Simulation summary

Task: estimate the G0W0@ωB97X-D3(BJ)//ωB97X-D3(BJ) result for gaseous HfCp2Br (name: bromobis(cyclopentadienyl)hafnium) (remark: not checked against measurements).
Answer: binding energy of occupied level 1, counted from the highest, with levels of like energy grouped 5.8 eV, binding energy of occupied level 2, counted from the highest, with levels of like energy grouped 8.5 eV, binding energy of occupied level 3, counted from the highest, with levels of like energy grouped 9.2 eV, binding energy of occupied level 4, counted from the highest, with levels of like energy grouped 9.5 eV, binding energy of occupied level 5, counted from the highest, with levels of like energy grouped 9.7 eV and binding energy of occupied level 6, counted from the highest, with levels of like energy grouped 9.9 eV

Task: estimate the G0W0@ωB97X-D3(BJ)//ωB97X-D3(BJ) result for gaseous Os(OH)4 (name: tetrahydroxoosmium) (remark: not checked against measurements; a ground state's spin is unsure).
Answer: binding energy of occupied level 1, counted from the highest, with levels of like energy grouped 8.8 eV, binding energy of occupied level 2, counted from the highest, with levels of like energy grouped 9.2 eV, binding energy of occupied level 3, counted from the highest, with levels of like energy grouped 9.9 eV, binding energy of occupied level 4, counted from the highest, with levels of like energy grouped 10.9 eV, binding energy of occupied level 5, counted from the highest, with levels of like energy grouped 11.8 eV and binding energy of occupied level 6, counted from the highest, with levels of like energy grouped 12.0 eV

Q: What does G0W0@ωB97X-D3(BJ)//ωB97X-D3(BJ) give for gaseous V(iPr)Cl3 (name: trichloro(isopropyl)vanadium) (remark: not checked against measurements)?
A: The binding energy of occupied level 1, counted from the highest, with levels of like energy grouped is 9.2 eV, the binding energy of occupied level 2, counted from the highest, with levels of like energy grouped is 10.1 eV, the binding energy of occupied level 3, counted from the highest, with levels of like energy grouped is 10.2 eV, the binding energy of occupied level 4, counted from the highest, with levels of like energy grouped is 11.4 eV, the binding energy of occupied level 5, counted from the highest, with levels of like energy grouped is 11.9 eV and the binding energy of occupied level 6, counted from the highest, with levels of like energy grouped is 11.9 eV.

Task: estimate the G0W0@ωB97X-D3(BJ)//ωB97X-D3(BJ) result for gaseous Ta(OEt)3 (name: triethoxotantalum) (remark: not checked against measurements).
Answer: binding energy of occupied level 1, counted from the highest, with levels of like energy grouped 5.5 eV, binding energy of occupied level 2, counted from the highest, with levels of like energy grouped 10.5 eV, binding energy of occupied level 3, counted from the highest, with levels of like energy grouped 10.6 eV, binding energy of occupied level 4, counted from the highest, with levels of like energy grouped 11.1 eV, binding energy of occupied level 5, counted from the highest, with levels of like energy grouped 11.2 eV and binding energy of occupied level 6, counted from the highest, with levels of like energy grouped 13.5 eV

Task: estimate the G0W0@ωB97X-D3(BJ)//ωB97X-D3(BJ) result for gaseous GeMeI (name: iodo(methyl)germanium).
Answer: binding energy of occupied level 1, counted from the highest, with levels of like energy grouped 8.8 eV, binding energy of occupied level 2, counted from the highest, with levels of like energy grouped 9.9 eV, binding energy of occupied level 3, counted from the highest, with levels of like energy grouped 11.1 eV, binding energy of occupied level 4, counted from the highest, with levels of like energy grouped 14.5 eV and binding energy of occupied level 5, counted from the highest, with levels of like energy grouped 16.0 eV

Q: What does G0W0@ωB97X-D3(BJ)//ωB97X-D3(BJ) give for gaseous CoCl2(NH3) (name: amminedichlorocobalt) (remark: not checked against measurements)?
A: The binding energy of occupied level 1, counted from the highest, with levels of like energy grouped is 10.0 eV, the binding energy of occupied level 2, counted from the highest, with levels of like energy grouped is 10.4 eV, the binding energy of occupied level 3, counted from the highest, with levels of like energy grouped is 10.6 eV, the binding energy of occupied level 4, counted from the highest, with levels of like energy grouped is 10.6 eV, the binding energy of occupied level 5, counted from the highest, with levels of like energy grouped is 11.2 eV and the binding energy of occupied level 6, counted from the highest, with levels of like energy grouped is 11.3 eV.

Q: What does G0W0@ωB97X-D3(BJ)//ωB97X-D3(BJ) give for gaseous Ca(allyl)2 (name: bis(allyl)calcium)?
A: The binding energy of occupied level 1, counted from the highest, with levels of like energy grouped is 7.5 eV.

Task: estimate the G0W0@ωB97X-D3(BJ)//ωB97X-D3(BJ) result for gaseous SePh2 (name: diphenylselenium).
Answer: binding energy of occupied level 1, counted from the highest, with levels of like energy grouped 7.8 eV, binding energy of occupied level 2, counted from the highest, with levels of like energy grouped 9.3 eV, binding energy of occupied level 3, counted from the highest, with levels of like energy grouped 9.4 eV, binding energy of occupied level 4, counted from the highest, with levels of like energy grouped 9.9 eV, binding energy of occupied level 5, counted from the highest, with levels of like energy grouped 11.0 eV and binding energy of occupied level 6, counted from the highest, with levels of like energy grouped 11.7 eV

Task: estimate the G0W0@ωB97X-D3(BJ)//ωB97X-D3(BJ) result for gaseous Mo(dmae)2 (name: bis(2-dimethylaminoethoxo)molybdenum) (remark: not checked against measurements; a ground state's spin is unsure).
Answer: binding energy of occupied level 1, counted from the highest, with levels of like energy grouped 5.4 eV, binding energy of occupied level 2, counted from the highest, with levels of like energy grouped 6.2 eV, binding energy of occupied level 3, counted from the highest, with levels of like energy grouped 6.7 eV, binding energy of occupied level 4, counted from the highest, with levels of like energy grouped 7.0 eV, binding energy of occupied level 5, counted from the highest, with levels of like energy grouped 8.3 eV and binding energy of occupied level 6, counted from the highest, with levels of like energy grouped 8.5 eV

Q: What does G0W0@ωB97X-D3(BJ)//ωB97X-D3(BJ) give for gaseous RuCl2(OH) (name: dichloro(hydroxo)ruthenium) (remark: not checked against measurements; a ground state's spin is unsure)?
A: The binding energy of occupied level 1, counted from the highest, with levels of like energy grouped is 9.6 eV, the binding energy of occupied level 2, counted from the highest, with levels of like energy grouped is 10.4 eV, the binding energy of occupied level 3, counted from the highest, with levels of like energy grouped is 10.6 eV, the binding energy of occupied level 4, counted from the highest, with levels of like energy grouped is 11.2 eV, the binding energy of occupied level 5, counted from the highest, with levels of like energy grouped is 11.3 eV and the binding energy of occupied level 6, counted from the highest, with levels of like energy grouped is 11.8 eV.

Task: estimate the G0W0@ωB97X-D3(BJ)//ωB97X-D3(BJ) result for gaseous NbMe4 (name: tetramethylniobium) (remark: not checked against measurements).
Answer: binding energy of occupied level 1, counted from the highest, with levels of like energy grouped 6.6 eV, binding energy of occupied level 2, counted from the highest, with levels of like energy grouped 9.6 eV, binding energy of occupied level 3, counted from the highest, with levels of like energy grouped 10.0 eV, binding energy of occupied level 4, counted from the highest, with levels of like energy grouped 10.3 eV, binding energy of occupied level 5, counted from the highest, with levels of like energy grouped 13.4 eV and binding energy of occupied level 6, counted from the highest, with levels of like energy grouped 13.9 eV

Q: What does G0W0@ωB97X-D3(BJ)//ωB97X-D3(BJ) give for gaseous Ti(NHMe)(OMe)3 (name: trimethoxo(methylamido)titanium) (remark: not checked against measurements)?
A: The binding energy of occupied level 1, counted from the highest, with levels of like energy grouped is 8.8 eV, the binding energy of occupied level 2, counted from the highest, with levels of like energy grouped is 9.9 eV, the binding energy of occupied level 3, counted from the highest, with levels of like energy grouped is 10.4 eV, the binding energy of occupied level 4, counted from the highest, with levels of like energy grouped is 10.6 eV, the binding energy of occupied level 5, counted from the highest, with levels of like energy grouped is 10.9 eV and the binding energy of occupied level 6, counted from the highest, with levels of like energy grouped is 11.1 eV.